Compound	Space group	System	Theory	Remark	Result
Mn3IrRhSe8	Cm	-	MACE-MPA-0 (machine-learned potential)	not the ground state	polycrystalline transverse sound velocity 1.536 km/s; θD from the mean sound velocity 182.0 K
Ti2Nb2CN3	P4mm	-	r2SCAN+rVV10	-	enthalpy of formation -1.46 eV atom⁻¹
kotulskite (PdTe)	P63/mmc	(10-10) surface, 10.8 Å film	DFT-LDA	-	surface energy per unit area 0.78 J m-2
InGeS3	C2/m	-	rVV10	-	shear modulus (VRH average) 14.87 GPa; isotropic Young's modulus in the Voigt–Reuss–Hill (VRH) scheme 39.00 GPa; Hill-averaged Poisson ratio 0.312
W2P3	C2/m	S atom occupying a P lattice site (site 1 of 3), 1 in 18	SOGGA11	-	density of states N(E) averaged over approximately EF ± 0.4 eV 0.357 states/eV per atom
GdBiO4(001) slab	P2_1/c	11.6 Å film	HSE	-	ionization energy 6.88 eV
ordered SnS1.5Se0.25Te0.25	Cm	neutral S-site vacancy (site 4 of 4), 24-atom cell, from the pure elements	r²SCAN	-	defect formation enthalpy ΔHf 1.63 eV
B2 YIn	-	neutral C at an interstitial site, 32-atom cell, Y-rich	GGA-PBEsol	-	defect formation enthalpy ΔHf 0.57 eV
HfNi6Ge6	P6/mmm	-	vdW-DF-cx	-	density of states N(E) averaged over approximately EF ± 0.4 eV 0.588 states/eV per atom
In2Ga2BAs5	I-4m2	-	TASK	-	direction-averaged hole mass mh (harmonic mean) 0.113 m0
MgCdZn2Se4	Cm	-	r²SCAN	-	theoretical largest energy gap near the Fermi level 1.795 eV; theoretical E_LUMO − E_HOMO 1.795 eV
Cs2LaAgI6	-	(10-10) film, about 7 Å thick	HSEsol	-	ionization energy 5.75 eV